DFT results

compound & space group & case & functional & result \\
\hline
orthorhombic Pd$_{3}$MgO$_{6}$ & Cmmm & Au$_\text{Pd}$ (6-fold site), 1 out of 12 & r2SCAN & substitution energy 2.14 eV \\
orthorhombic Cu$_{2}$AgAu$_{4}$ & Pbam & Ag$_\text{Cu}^{×}$, 28 atoms/cell & PBEsol & density of states within about 0.4 eV of the Fermi level 0.313 states/eV per atom \\
orthorhombic ordered MgS$_{0.2}$Se$_{0.8}$ & Immm & (010)-oriented surface, 10.8-Å-thick slab & HSE06 & mean distance to the nearest neighbour 2.636 Å; distance between the film's outermost nuclei 8.415 Å; shortest distance between two atoms 2.517 Å \\
orthorhombic AlIn$_{6}$Mg$_{5}$ & Immm & (001)-oriented surface, 13.6-Å-thick slab & PET-OMAD-S (machine-learned potential) & surface energy 0.56 J/m² \\
Ga3Al4N3As4 & Imm2 & - & PET-MAD-S 1.6 (machine-learned potential) & shear modulus (Hill average) 57.23 GPa; Young's modulus (Hill average) 144.7 GPa; Poisson's ratio (Hill average) 0.264; Vickers hardness (empirical estimate) 8.642 GPa \\
tetragonal VSc$_{2}$O$_{5}$ & I$\bar{4}$ & Al$_\text{V}$ (4-fold site), 1 out of 5 & r2SCAN & lattice constant a 7.723 Å; lattice constant c 14.45 Å; mean distance from the doped site to its 4 nearest neighbours 1.796 Å; change in volume per atom -1.985 % \\
ScIrO4 & P21/c & - & r2SCAN+rVV10 & calculated band gap 0.00 eV \\
HfPt4Se10 & P-3m1 & neutral Pt interstitial, 45-atom cell & HSE06+D3(BJ) & density of states within about 0.4 eV of the Fermi level 0.096 states/eV per atom \\